First-principles data

formula & symmetry & method & remark & result \\
\hline
RhZr8 & I4/mmm & HSE06 & - & atomic volume 22 Å³ per atom \\
SnZrS3Se & Cm & LDA & doubtful: it includes the strain energy of another functional's geometry & ΔH_f -1.0 eV atom⁻¹ \\